Calculated properties

Sr₂VInAl₂S₈ [No. 111]; r²SCAN; bulk elastic modulus 37 GPa
RuCu₅Pd₃ [No. 44]; SevenNet-0 (machine-learned potential); bulk elastic modulus 153 GPa
B2 ScCu [No. 221]; GGA-PBEsol; bulk elastic modulus 98 GPa
Co2WGe3 [P-4m2]; GGA-PBEsol; bulk elastic modulus 179 GPa
NbRh4Al [F-43m]; HSE; bulk elastic modulus 239 GPa
InAl₅PAs₅ [No. 25]; GGA-PBEsol; bulk elastic modulus 72 GPa
TaWIrCo5 [Amm2]; PET-OMat-S (machine-learned potential); bulk elastic modulus 253 GPa
K₅PtAgO₂ [No. 123]; GGA-PBEsol; bulk elastic modulus 23 GPa
Mg₃Ni₂In₂ [No. 166]; r²SCAN; bulk elastic modulus 75 GPa
MnAu2Ga [Fm-3m], on the lattice of MnRh2Ga; r²SCAN; bulk elastic modulus 291 GPa
BiGaCl₆ [No. 148]; SevenNet-0 (machine-learned potential); bulk elastic modulus 16 GPa
ScPdAs₂ [No. 129]; GGA-PBEsol; bulk elastic modulus 106 GPa